Computed values

| formula | space group | theory | result | expt. |
|---|---|---|---|---|
| MgY2Te4 | R-3m | HSE06+D3 | ρ 5.259 g cm⁻³; mean distance to the closest neighbouring atom 2.963 Å; a 4.308 Å; c 41.99 Å; average Y-site bond length (6 nearest neighbors) 3.087 Å | - |
| In2Ga2AsP3 | Pmm2 | r2SCAN | ρ 4.737 g cm⁻³; mean distance to the closest neighbouring atom 2.441 Å; a 4.033 Å; length of lattice vector b 4.046 Å; c 11.54 Å; average P-site bond length (4 nearest neighbors) 2.469 Å | - |
| Sb2O3 | P31c | r2SCAN | ρ 6.030 g cm⁻³; mean distance to the closest neighbouring atom 1.988 Å; a 7.900 Å; c 5.942 Å; d_avg (Sb site to first-shell neighbours) 2.239 Å | Sb2O3 (phase not stated): density = 5.5 g/cm³ |
| Li2PbSSe2 | Cmc21 | HSE06 | ρ 4.461 g cm⁻³; mean distance to the closest neighbouring atom 2.523 Å; a 12.64 Å; length of lattice vector b 7.201 Å; c 6.724 Å; average Pb-site bond length (4 nearest neighbors) 2.573 Å | - |
| Nb4InC2P | P-6m2 | r2SCAN | ρ 7.595 g cm⁻³; mean distance to the closest neighbouring atom 2.350 Å; a 3.249 Å; c 12.95 Å; average In-site bond length (6 nearest neighbors) 3.049 Å | - |
| rubidium potassium calcium antimonide (RbKCa2Sb2) | P4mm | r2SCAN | ρ 3.077 g cm⁻³; mean distance to the closest neighbouring atom 3.323 Å; a 5.370 Å; c 8.391 Å; average Sb-site bond length (4 nearest neighbors) 3.164 Å | - |
| platinum antimonide (Pt3Sb) | P63/mmc | r2SCAN | ρ 17.45 g cm⁻³; mean distance to the closest neighbouring atom 2.794 Å; a 5.601 Å; c 4.951 Å; average Pt-site bond length (12 nearest neighbors) 2.878 Å | - |
| Cu2InFeSe4 | I-42m | r2SCAN | ρ 5.567 g cm⁻³; mean distance to the closest neighbouring atom 2.436 Å; a 5.710 Å; c 11.23 Å; average Fe-site bond length (4 nearest neighbors) 2.411 Å | - |